Computed values

When KCu4Se3 in P4/mmm is calculated with rev-vdW-DF2, the density ρ is 5.68 g/cm^3, the formation energy with respect to competing phases is 15 meV atom⁻¹ and the electronic density of states at the Fermi level N(EF) is 0.37 per eV per atom. When SnCaSr in Pnma is calculated with DFT (r2SCAN), the density ρ is 3.90 g/cm^3, the formation energy with respect to competing phases is -48 meV atom⁻¹ and the E_coh is 3.19 eV per atom. When CdBiO₂I in I4mm is calculated with r²SCAN+rVV10, the density ρ is 7.83 g/cm^3 and the E_coh is 3.37 eV per atom. We ran DFT (r2SCAN) on RuV₄C₃ in R3̄m and found that its density ρ is 6.98 g/cm^3, its formation energy with respect to competing phases is 80 meV atom⁻¹, its E_coh is 6.48 eV per atom and its electronic density of states at the Fermi level N(EF) is 0.52 per eV per atom. We ran hybrid DFT (HSE06) on PtScP in Pnma and found that its density ρ is 9.57 g/cm^3 and its formation energy with respect to competing phases is -54 meV atom⁻¹. When KTh2Se6 in Immm is calculated with r²SCAN+rVV10, the density ρ is 6.34 g/cm^3, the formation energy with respect to competing phases is -23 meV atom⁻¹, the E_coh is 5.01 eV per atom and the electronic density of states at the Fermi level N(EF) is 0.08 per eV per atom. When PtHgCs₂Cl₆ in I4/mmm is calculated with DFT (r2SCAN), the density ρ is 4.72 g/cm^3, the formation energy with respect to competing phases is 23 meV atom⁻¹ and the E_coh is 2.91 eV per atom. When Co₆MnSb in P6̄m2 is calculated with DFT (r2SCAN), the density ρ is 8.97 g/cm^3, the formation energy with respect to competing phases is 258 meV atom⁻¹, the E_coh is 4.09 eV per atom and the electronic density of states at the Fermi level N(EF) is 0.73 per eV per atom.